Within PET-MAD-S 1.6 (machine-learned potential), 3R-AlCuO₂ is found to have a mean lattice thermal conductivity at 300 K of 60.06 W/(m K), a lattice thermal conductivity across the c axis at 300 K of 51.07 W/(m K), a lattice thermal conductivity along the c axis at 300 K of 78.04 W/(m K) and a mean lattice thermal conductivity at 300 K with a single isotope of each element of 61.03 W/(m K). Measurements on AlCuO2 (R-3m) find a thermal conductivity of 3.5 W/(m K) (delafossite, 298 K, bulk material) and a thermal conductivity of 3.5 W/(m K) (delafossite, 298 K). ScAuGe (F-43m) (-1.6% uniaxial strain along [111]) was studied in HSE06 hybrid DFT, where its calculated smallest direct gap equals 1.213 eV. Within WC, CoFeSiTi (F4̄3m) (under biaxial strain of +1.5% in the (001) plane, other dimensions fixed) is found to have a density of states within about 0.2 eV of the Fermi level of 0.501 states/eV per atom, a mean Fermi velocity of 2.190 10⁵ m/s, a spin polarisation near the Fermi level of 98.21 % and a largest spin moment on one atom of 0.603 μB. Within TASK, cadmoselite (CdSe) (external pressure of 2 GPa) is found to have a calculated smallest direct gap of 2.097 eV. In experiments on CdSe (P63mc) at ambient pressure, the band gap is 1.7 eV (300 K). Within DFT (PBEsol), MgRhTi₂ (P4mm) (external pressure of 6 GPa) is found to have a lowest optical phonon at the zone centre (negative if imaginary) of 170.8 cm⁻¹. CrVO4-type InO₄P was studied in r2SCAN meta-GGA, where its calculated band gap equals 3.31 eV. In experiments on InO4P (Cmcm), the band gap is 4.5 eV (orthorhombic). C₂HfSi₂V₃ (P3m1) was studied in PET-OMat-S (machine-learned potential), where its energy of formation equals -0.59 eV per atom. HfSn2O6 (P-31m) (+1.2% uniaxial strain along [0001]) was studied in r2SCAN meta-GGA, where its volume equals 12.2 Å³ per atom. MnSe₂Zn (R3̄m) was studied in DFT (PBEsol) (remark: not the ground state), where its density equals 6.219 g/cm³, its mean distance to the nearest neighbour equals 2.647 Å, its lattice constant a equals 3.731 Å, its lattice constant c equals 18.49 Å and its mean distance from the Zn site to its 12 nearest neighbours equals 3.188 Å. Experimentally, Zn0.5Mn0.5Se (alloy, wurtzite, P63mc) has a density of 4.7869 g/cm³ (X-ray density, X-ray diffraction). SnGe2 (Imm2) was studied in GFN1-xTB (tight binding), where its lowest optical phonon at the zone centre (negative if imaginary) equals 40.53 cm⁻¹. As₂Br₂O₆Ti (P3̄) was studied in r2SCAN+D3(BJ) (remark: doubtful: the cells may differ in a second way, such as a distortion that only some of them made, so their differences needn't come from the stated change), where its lowest optical phonon at the zone centre (negative if imaginary) equals 42.92 cm⁻¹. Within r2SCAN+SOC, ordered Ba₅In₀.₅Ga₀.₅ (I4/mmm) is found to have an energy of formation of -0.14 eV per atom. Within DFT (PBEsol), Ga₂Te₅ (I4/m) (uniaxial strain ∥ [001]: +1.2%) (remark: without LO-TO splitting) is found to have a top optical phonon of 225 cm⁻¹. Within SCAN, Hf4NiSi (I422) is found to have a density of states within about 0.2 eV of the Fermi level of 1.052 states/eV per atom. Within r2SCAN meta-GGA, HfTi2SiO8 (Cmm2) is found to have a volume of 10.2 Å³ per atom. Within DFT (PBEsol), KSr2AsO (P4/mmm) is found to have a volume of 24.4 Å³ per atom. Cd₃HgS₂Te₂ (P3m1) was studied in MACE-MPA-0 (machine-learned potential), where its volume equals 31.6 Å³ per atom. Within M06-2X, Al₂As₂GaInSb₂ (Cm) (uniaxial strain ∥ [010]: +2.4%) is found to have a calculated band gap of 3.35 eV. Bi4Se4Br3Cl (Cm) was studied in DFT-LDA, where its calculated smallest direct gap equals 1.107 eV. Within DFT (PBEsol), LaNbSe₄ (P2/c) (remark: doubtful) is found to have a mean electronic relative permittivity of 15.01 and a long-wavelength refractive index (mean over directions) of 3.874. Within PET-OMat-S (machine-learned potential), Rh₅Sb₃ (Cmmm) is found to have a volume of 16.7 Å³ per atom. Ba₂O₆SbTl (I4/m) was studied in r2SCAN meta-GGA, where its volume equals 14.9 Å³ per atom. Within DFT (PBEsol), Mo₃NbPd₈ (C2/m) is found to have an elastic Debye temperature of 414.7 K. Cl₂Cu₂I₂Zn (Cmm2) was studied in DFT-LDA, where its static permittivity equals 7.0.